Calculated properties

According to optB88-vdW//r²SCAN+rVV10, H2 adsorbed on a full inhibitor layer of CF3COOH (bound by CF3COOH → C2O2F3* + ½ H2; 5.6 per nm²) on pristine (100) surface of TiN (surface cell area 1.78 nm²) (remark: r2SCAN+rVV10 missed its lab check on layers' densities and losses) has an energy change on adsorption of the intact molecule (negative if bound) of -0.06 eV. According to optB88-vdW//r²SCAN+rVV10, the reaction Si-H* + Mo(PhEt)2 → Si-Mo(PhEt)(PhEt·H)* (Mo(PhEt)2 = bis(ethylbenzene)molybdenum) on α-cristobalite SiO2(101) with 4.9 Si-H per nm² (1.63 nm² cell) (remark: not checked against measurements; the path runs on past a lower product) has a reaction energy to the adsorbed products, relative to the separated reactants of 0.57 eV. At the r²SCAN+rVV10 level, MoO2Cl2 adsorbed on a full inhibitor layer of butanethiol (bound by BuSH → C4H9S* + ½ H2; 5.7 per nm²) on ruthenium (0001) surface with an ordered (2×2) oxygen adlayer in hcp hollows at 1/4 monolayer coverage (surface cell area 1.76 nm²) shows a shortest distance from the molecule's O to an inhibitor's H of 2.40 Å, a z-position of the precursor Mo relative to the top heavy atom of the undisturbed layer of 2.1 Å and a total Bader charge of the adsorbed molecule of -0.34 e. At the rev-vdW-DF2//r²SCAN+rVV10 level, the reaction Hf(NMe2)4 → C8H23HfN4* + H* (by C-H scission; Hf(NMe2)4 = tetrakis(dimethylamido)hafnium) at a full inhibitor layer of dichlorodimethylsilane (bound by SiMe2Cl2 → SiC2H6* + 2 Cl*; 2.0 per nm²), less one molecule per cell, on pristine W(110) (surface cell area 1.48 nm²) (remark: not checked against measurements) shows an ETS − E(separated reactants) of -0.48 eV, a reaction barrier from the adsorbed state of 0.38 eV, a ΔETS = ETS(with inhibitor) − ETS(without inhibitor), best site on each surface of 2.56 eV and a reaction energy to the adsorbed products, relative to the separated reactants of -0.71 eV. According to transition-state theory on HSE06-D3(BJ)//r²SCAN+rVV10, the reaction [C6H6N]* + GaMe3 → Me* + [C6H6N]GaMe2 (GaMe3 = trimethylgallium) at a full inhibitor layer of aniline (bound by aniline + OH* → C6H6N* + H2O; 4.2 per nm²) on a-HfO2 (6.7 OH/nm²) (in-plane cell area 1.19 nm², pressure of the gas 10 Pa) (remark: not checked against measurements; from a constrained structure, not a true saddle; one patch of a glass that a learned potential made; with estimated vibrations) has a lg(k/s⁻¹) for the reaction starting from the adsorbed state, 250 °C of -8.8. At the transition-state theory on optB88-vdW//r²SCAN+rVV10 level, the reaction Ru(EtCp)2 → Ru(EtCp)* + EtCp* (Ru(EtCp)2 = bis(ethylcyclopentadienyl)ruthenium) at a full inhibitor layer of bis(dimethylamino)dimethylsilane (bound by SiMe2(NMe2)2 → SiC6H17N2* + ½ H2; 0.7 per nm²) on bare Co(0001) (1.47 nm² cell, gas at 10 Pa) (remark: not checked against measurements; from a constrained structure, not a true saddle; the inhibitors move aside, over an unknown barrier; with estimated vibrations) shows a lg(k/s⁻¹) for the reaction starting from the adsorbed state, 250 °C of 8.6. According to optB88-vdW//r²SCAN+rVV10, the reaction C4H11O3Si* + H2O → Si(nBu)(OH)3 + OH* at a full inhibitor layer of butyltrihydroxysilane (bound by Si(nBu)(OH)3 → SiC4H11O3* + ½ H2; 5.4 per nm²) on pristine Cu(111) (surface cell area 1.48 nm²) (remark: r2SCAN+rVV10 missed its lab check on layers' densities and losses) has a reaction energy to the adsorbed products, relative to the separated reactants of 0.36 eV, a ΔEr for non-interacting reactants going to non-interacting products of 1.59 eV and an energy of desorption of the volatile product of 1.23 eV. At the rev-vdW-DF2//r²SCAN+rVV10 level, the reaction C4H11O3Si* + H2 → Si(nBu)(OH)3 + H* at a full inhibitor layer of butyltrihydroxysilane (bound by Si(nBu)(OH)3 + NH2* → SiC4H11O3* + NH3; 3.4 per nm²) on amorphous Si3N4 with 4.3 NH2 and 4.3 NH per nm² (1.16 nm² cell) (remark: r2SCAN+rVV10 missed its lab check on layers' densities and losses; its edge-sharing tetrahedra may be unusually reactive; one patch of a glass that a learned potential made; the slab has a lower form) shows a reaction barrier from the adsorbed state of 2.80 eV, an ETS − E(separated reactants) of 2.77 eV, a reaction energy to the adsorbed products, relative to the separated reactants of 1.27 eV, a ΔEr for non-interacting reactants going to non-interacting products of 2.35 eV and an energy of desorption of the volatile product of 1.08 eV. According to transition-state theory on r²SCAN+rVV10, the reaction O-[C5H13O2Si]* + MoO2Cl2 → O-MoO2Cl* + [C5H13O2Si]Cl at a full inhibitor layer of trimethoxy(propyl)silane (bound by Si(nPr)(OMe)3 + H* → SiC5H13O2* + CH4O; 2.0 per nm²) on amorphous WO3 with 4.1 × 10¹⁴ OH/cm² (model of W native oxide) (in-plane cell area 1.46 nm², pressure of the gas 10 Pa) (remark: not checked against measurements; an unconfirmed saddle; one patch of a glass that a learned potential made; with estimated vibrations) has a log10 A (s⁻¹), reaction from the adsorbed state, 400 °C of 13.2 and a lg(k/s⁻¹) for the reaction starting from the adsorbed state, 400 °C of 0.2. According to transition-state theory on HSE06-D3(BJ)//r²SCAN+rVV10, the reaction C4H10O3P* + H2O → BuPO3H2 + OH* at a full inhibitor layer of butylphosphonic acid (bound by BuPO3H2 + OH* → PC4H10O3* + H2O; 3.4 per nm²) on a-MoO3 surface (4.1 OH nm⁻²) representing the native oxide of molybdenum (in-plane cell area 1.46 nm², pressure of the gas 10 Pa) (remark: r2SCAN+rVV10 missed its lab check on layers' densities and losses; from a constrained structure, not a true saddle; one patch of a glass that a learned potential made; with estimated vibrations) has an Arrhenius parameter Ea for the rate constant from the adsorbed state at 250 °C of 1.17 eV, a lg(k/s⁻¹) for the reaction starting from the adsorbed state, 250 °C of 2.9 and a log10 of the reaction probability at 250 °C of -9.6.